* ZrTi3O8 (space group Pm), -1.2% uniaxial strain along [010]: PET-MAD-S 1.6 (machine-learned potential) energy relative to the unstrained cell 1.809 meV/atom, uniaxial stress, positive in tension -4.029 GPa